DFT results

[PBEsol] NaYBi6 (P4/mmm), +0.75% uniaxial strain along [001]: a-axis lattice constant = 4.802 Å, lattice parameter c = 10.06 Å, crystal density = 9.774 g/cm^3, mean NN distance = 3.396 Å, minimum first-shell distance around Na = 3.396 Å, maximum first-shell Na–neighbour separation r_max = 3.490 Å
[r2SCAN] ordered Ga₀.₄Al₀.₆Sb (Imm2): a-axis lattice constant = 4.363 Å, b-axis length = 21.80 Å, lattice parameter c = 6.158 Å, crystal density = 4.702 g/cm^3, mean NN distance = 2.664 Å, minimum first-shell distance around Ga = 2.657 Å